First-principles data

With r2SCAN, we obtain for a Ga atom (bonded to 4 O; 3.60 Å from the defect) at interstitial H (charge -1; as H on metal; nearest metals Ga at 1.7 Å, In at 1.8 Å, Ga at 2.3 Å, In at 2.8 Å and Ga at 3.6 Å) in amorphous oxide of In and Ga in the atomic ratio 1:5 (remark: not checked against measurements; a learned potential made the glass; usually not the lowest form at this charge; without the cell's charged background, about 0.2 eV higher per unit of positive charge; with the core hole its sign may differ) a ΔE$_B$(Ga 1s, initial state) with respect to the pristine-film Ga average of 0.35 eV and a ΔE$_B$(Ga 1s, initial state) with respect to the same site in the defect-free cell of -0.01 eV.
Calculations on a Ga atom (bonded to 4 O; 3.87 Å from the defect) at an O vacancy (charge +2; the missing O was bonded to 4 In; nearest metals In at 2.3 Å, In at 2.3 Å, In at 2.5 Å, In at 2.7 Å and Ga at 3.8 Å) in amorphous oxide of In and Ga in the atomic ratio 2:1 with r2SCAN (remark: not checked against measurements; a learned potential made the glass; without the cell's charged background, about 0.2 eV higher per unit of positive charge; with the core hole its sign may differ) yield a ΔE$_B$(Ga 1s, initial state) with respect to the pristine-film Ga average of 0.39 eV and a ΔE$_B$(Ga 1s, initial state) with respect to the same site in the defect-free cell of 0.27 eV.
With r2SCAN, we obtain for a Ga atom (bonded to 5 O; 3.57 Å from the defect) at an O vacancy holding one H (charge +1; as H on metal; the missing O was bonded to 3 Ga; nearest metals Ga at 1.6 Å, Ga at 2.8 Å, Ga at 3.0 Å, Ga at 3.1 Å and Ga at 3.3 Å) in amorphous Ga2O3 (remark: not checked against measurements; a learned potential made the glass; without the cell's charged background, about 0.2 eV higher per unit of positive charge; with the core hole its sign may differ) a ΔE$_B$(Ga 1s, initial state) with respect to the pristine-film Ga average of -0.28 eV and a ΔE$_B$(Ga 1s, initial state) with respect to the same site in the defect-free cell of 0.13 eV.
With r2SCAN, we obtain for a Ga atom (neighbours O at 1.91, 1.94, 1.97, 1.97 and 1.99 Å; nearest metal Zn at 3.00 Å) in a-In–Ga–Zn–O with cation ratio In:Ga:Zn = 4:1:1 (defect-free, quenched sample 5) (remark: not checked against measurements; a learned potential made the glass) a ΔE$_B$(Ga 1s, initial state) with respect to the pristine-film Ga average of 0.20 eV.
With r2SCAN, we obtain for a Ga atom (neighbours O at 1.84, 1.90 and 1.94 Å; H at 1.56 Å; nearest metal Ga at 2.98 Å; 1.56 Å from the defect) at an O vacancy holding one H (charge +1; as H on metal; the missing O was bonded to 3 Ga; nearest metals Ga at 1.6 Å, Ga at 2.7 Å, Ga at 3.2 Å, Ga at 3.4 Å and Zn at 3.4 Å) in amorphous Ga-Zn oxide (Ga:Zn = 2:1) (remark: not checked against measurements; a learned potential made the glass; without the cell's charged background, about 0.2 eV higher per unit of positive charge; with the core hole its sign may differ) a ΔE$_B$(Ga 1s, initial state) with respect to the pristine-film Ga average of 0.09 eV and a ΔE$_B$(Ga 1s, initial state) with respect to the same site in the defect-free cell of -0.04 eV.
Calculations on a Ga atom (neighbours O at 1.86, 1.88, 1.89 and 2.05 Å; H at 1.70 Å; nearest metal Ga at 2.78 Å; 1.7 Å from the defect) at an O vacancy holding one H (charge +1; as H on metal; the missing O was bonded to 1 In and 3 Ga; nearest metals Ga at 1.9 Å, Ga at 1.9 Å, Ga at 2.2 Å, In at 2.3 Å and Ga at 3.4 Å) in amorphous oxide of In and Ga in the atomic ratio 1:2 with r2SCAN (remark: not checked against measurements; a learned potential made the glass; without the cell's charged background, about 0.2 eV higher per unit of positive charge; with the core hole its sign may differ) yield a ΔE$_B$(Ga 1s, initial state) with respect to the pristine-film Ga average of 0.23 eV and a ΔE$_B$(Ga 1s, initial state) with respect to the same site in the defect-free cell of 0.46 eV.
With r2SCAN, we obtain for a Ga atom (with a share of the trapped electrons; neighbours O at 1.96, 2.05, 2.05 and 2.16 Å; nearest metal Ga at 2.88 Å; 1.78 Å from the defect) at an O vacancy (charge 0; the missing O was bonded to 1 In and 2 Ga; nearest metals Ga at 1.8 Å, In at 1.8 Å, Ga at 2.6 Å, Ga at 3.3 Å and Ga at 3.3 Å) in a-In–Ga–Zn–O with cation ratio In:Ga:Zn = 1:4:1 (remark: not checked against measurements; a learned potential made the glass; with the core hole its sign may differ) a ΔE$_B$(Ga 1s, initial state) with respect to the pristine-film Ga average of 0.28 eV and a ΔE$_B$(Ga 1s, initial state) with respect to the same site in the defect-free cell of 0.33 eV.
Calculations on a Ga atom (neighbours O at 1.84, 1.85, 2.06 and 2.09 Å; H at 1.60 Å; nearest metal Zn at 2.98 Å; 1.6 Å from the defect) at an O vacancy holding one H (charge -1; as H on metal; the missing O was bonded to 3 In and 1 Ga; nearest metals Ga at 2.0 Å, In at 2.3 Å, In at 2.3 Å, In at 2.4 Å and Ga at 2.8 Å) in a-In–Ga–Zn–O with cation ratio In:Ga:Zn = 2:3:1 with r2SCAN (remark: not checked against measurements; a learned potential made the glass; it may ionize in a larger cell; metals trap two of the electrons, and in HSE06 such forms are almost never as stable as charge +1; includes a lasting rearrangement of the glass; without the cell's charged background, about 0.2 eV higher per unit of positive charge; with the core hole its sign may differ) yield a ΔE$_B$(Ga 1s, initial state) with respect to the pristine-film Ga average of -0.27 eV and a ΔE$_B$(Ga 1s, initial state) with respect to the same site in the defect-free cell of -0.19 eV.